crystal & space group & system & theory & remark & result & measured \\
\hline
rhombohedral Sb2Te3 & R-3m & - & r2SCAN+D4 & - & harmonic average of the effective mass of holes over crystal directions 0.099 m_0 & hole mass 0.34 m_e (trigonal, density-of-states) \\
orthorhombic Sn$_2$SiGeO$_8$ & Immm & - & PBEsol & - & electron band mass 0.20 m_0 & - \\
In5GaP3As3 & P3m1 & Sn substituting for In (site 4 of 5), 1 in 20 & LDA & - & substitutional energy 0.75 eV & - \\
orthorhombic intermetallic CaBi$_2$ & Cmcm & - & r2SCAN+rVV10 & doubtful & density of states within about 0.2 eV of the Fermi energy 0.370 states/eV per atom & - \\